[DFT-r2SCAN] tetragonal TiAl3 [I4/mmm, tetragonal], C_{i} diffusion, highest saddle point for diffusion in the (001) plane, C coordinated by 4 Al and 2 Ti: lower C vibrational frequency ħω normal to the jump path in a rigid host lattice = 33 meV, vibrational quantum of C for the higher of two modes orthogonal to the reaction coordinate (rigid host) = 104 meV
[r2SCAN+rVV10] hydrogen-passivated silicon (111) surface outside the reaction site, reaction SiCl4(g) → SiCl3* + Cl* (dissociative adsorption) at two neighbouring top atoms (bare Si and bare Si), cell cross-section 1.15 nm² parallel to the surface: zero-point energy correction to the activation energy from the adsorbed state = -0.02 eV, difference in zero-point energy between the transition state and the separated reactants = -0.01 eV, ΔZPE_ads before reaction = 0.01 eV, zero-point energy correction to the reaction energy from the separated reactants to the product = 0.03 eV
[PBE0-D3(BJ)//ωB97X-D3(BJ)] gaseous SnCl2(py), name: dichloro(pyridine)tin (remark: not checked against measurements): vertical ionization energy = 8.61 eV, adiabatic ionization energy = 8.08 eV, vertical electron affinity (VEA) = 0.59 eV, adiabatic electron affinity = 1.09 eV, anion vertical detachment energy = 1.43 eV
[harmonic transition-state theory on rev-vdW-DF2] reaction Ti(cyclo[CCHCHCHCH])* → Ti* + cyclo[CCHCHCHCH]* on Si-terminated C54-TiSi2(111) precovered with 8.8 Si per nm², 1.36 nm² of surface per periodic cell (remark: this method missed its lab check on clean surfaces' barriers; the surface itself rearranges; the saddle is mainly another motion than the bond's breaking): log₁₀ of the forward rate constant kf (s⁻¹) at 200 °C = -16.6, log₁₀ of the forward rate constant kf (s⁻¹) at 300 °C = -11.3, log₁₀ of the forward rate constant kf (s⁻¹) at 400 °C = -7.6, log10 of the reverse rate coefficient in s⁻¹ per surface site at 300 °C, for unit coverages of the reacting species = 4.6
[DFT-r2SCAN] NiSi [Pnma], V on Ni's site: relaxation volume V_rel calculated with a supercell of 192 lattice sites = 5.0 Å3, shortest defect–Si distance = 2.31 Å, distance of the V defect atom from the centre of its site = 0.16 Å, Bader charge of the V defect atom = 0.84 e
[RPBE] MnP-type NiSi(010) / 7 atomic planes of N-terminated rock-salt TiN(111) / bcc Mo(110) junction, stacking listed from the bottom, 5:19:20 coincidence supercell, up to 3% strain, close-packed rows aligned (remark: the same calculation in r2SCAN missed its lab check; an idealized interface; a lower structure may exist): work of adhesion (between the lower NiSi and the TiN) = 1.79 J/m², interfacial adhesion energy of the top Mo on TiN = 3.97 J m-2
[TASK on r2SCAN geometries] Al-doped Si3Ge (P-4m2, 1.04% of Si sites substituted, 3.8×10²⁰ cm⁻³), ordered alloy, periodic array of neutral dopants, site beside 2 Si and 2 Ge, at the undoped r2SCAN lattice, site symmetry mm2, no spin-orbit coupling (remark: the same calculation in HSE06 missed its lab check; another form is close in energy, and other methods may prefer it): optical mass m_opt of the pristine host in the rigid-band approximation (RBA) at equivalent hole doping = 0.295 m₀, rigid-band unscreened plasma energy of the pristine host at equal hole density = 1.33 eV
[transition-state theory on rev-vdW-DF2//r2SCAN+rVV10] amorphous Si3N4 surface with 4.3 NH2 nm⁻² and 4.3 NH nm⁻², reaction [C5H7O2]* + MoO2Cl2 → Cl* + [C5H7O2]MoO2Cl at a full inhibitor layer of acetylacetone (enol) (bound by Hacac + NH2* → C5H7O2* + NH3; 3.4 per nm²), less one molecule per cell,, in-plane cell area 1.16 nm², pressure of the gas 10 Pa (remark: not checked against measurements; its edge-sharing tetrahedra may be unusually reactive; one patch of a glass that a learned potential made; the slab has a lower form; with estimated vibrations): log10(net TOF / s⁻¹) at 250 °C, without competing reactions = -18.2, log10(net TOF / s⁻¹) at 400 °C, without competing reactions = -14.5, log10(net TOF / s⁻¹) at 550 °C, without competing reactions = -12.0
[ωB97M-V/SMD//B3LYP-D4] the aqueous cleavage of the Si-O bond of Si(OH)F2-OSiH3 (a cluster model of SiO2) by HF with H3O⁺, 3 further explicit waters, etchant at 1 mol/L, its parts already together, associative path (remark: this method missed its lab check): Gibbs energy of activation at 25 °C taken as the largest increase from the reactants or any preceding minimum = 45.9 kJ mol⁻¹, log10 of the Eyring rate constant per bond (s⁻¹) at 25 °C and 1 M preassociated etchant = 4.8
[DFT-PBEsol] Sc-substituted wurtzite AlN (16.7% cation-site substitution), (0001) film, -1% biaxial strain, one Al40Sc8N48 SQS (remark: the same calculation in r2SCAN+rVV10 missed its lab check): kt² = 10.0 %
[ωB97X-D3(BJ)] gas-phase reaction HfCpCl3 + SiF(OH)(OSiH3)2 → Hf(OSiF(OSiH3)2)CpCl2 + HCl, second reactant: a molecular model of a silanol beside a fluoride; surface modeled: silica: length of the newly formed Hf–O bond in the first product = 1.95 Å, Mayer bond order of the new Hf-O bond in the first product = 0.96, net atomic charge of Hf in the first product by Hirshfeld partitioning = 0.64 e, r(H–Cl) for the bond formed in the second product = 1.28 Å, H-Cl Mayer BO (bond formed, product 2) = 0.99
[r2SCAN+rVV10 + SOC] B-for-S substitution in a freestanding 1T-phase SnS2 monolayer (remark: the same atoms are lower as another defect; such values missed their lab check): (+2/+1) thermodynamic transition level above the valence band edge = 0.03 eV, (+2/+1) thermodynamic transition level below the conduction band edge = 1.93 eV, Fermi-level position of the +2/+1 charge-state transition, with the vacuum level as zero = -7.08 eV, (+1/-1) thermodynamic transition level above the valence band edge = 1.16 eV, (+1/-1) thermodynamic transition level below the conduction band edge = 0.79 eV, Fermi-level position of the +1/-1 charge-state transition, with the vacuum level as zero = -5.95 eV
[DFT-r2SCAN] amorphous InGaZnO4, O atom (bonded to 3 In and 1 Zn; 3.45 Å from the defect) at an O vacancy holding two H (charge +2; as one H on metal and a hydroxyl; the missing O was bonded to 2 Ga and 1 Zn; nearest metals Ga at 1.8 Å, Ga at 1.9 Å, Zn at 2.5 Å, Zn at 3.9 Å and Ga at 3.9 Å) (remark: not checked against measurements; a learned potential made the glass; without the cell's charged background, about 0.2 eV higher per unit of positive charge; with the core hole its sign may differ): initial-state O 1s core-level shift (CLS) from the mean O binding energy in the defect-free film = 0.45 eV, ΔEB(O 1s, initial state) with respect to the same site in the defect-free cell = 0.15 eV
[harmonic free energies on RPBE//rev-vdW-DF2] an adlayer of CO on Mo/Si-terminated tetragonal MoSi2(110), 1.25 nm² cell (remark: not checked against measurements; rough, and ignores reactions): equilibrium surface density of the adlayer, 200 °C, 10 Pa CO = 5.6 per nm², equilibrium surface density of the adlayer, 300 °C, 10 Pa CO = 5.6 per nm², equilibrium surface density of the adlayer, 400 °C, 10 Pa CO = 5.6 per nm²
[r2SCAN+rVV10] otherwise hydrogen-covered GaN(0001) surface, reaction H2(g) + Cl* → H* + HCl(g) (exchange with a surface group; the molecule's H atom bonds to the surface group's Cl atom, and the rest of the molecule stays on the surface) at a surface Ga atom, 75% H coverage of the top-layer atoms, H bonded to a neighbouring Ga, lateral cell area 1.05 nm²: ΔZPE_ads before reaction = 0.11 eV, zero-point energy correction to the reaction energy from the separated reactants to the separated products = 0.07 eV
[HSE06 ΔSCF on r2SCAN geometries] cubic BN [F-43m, cubic], Si_{B}–V_{N}, charge -2, atom: Si with 3 B at 1.94 Å and 3 N at 2.04 Å, part of the defect (remark: such values missed their lab check; the frozen core may make Si's shifts 10 to 20% too large): Si 2p core-level binding energy shift relative to substitutional Si on the B site in charge state +1 = -6.03 eV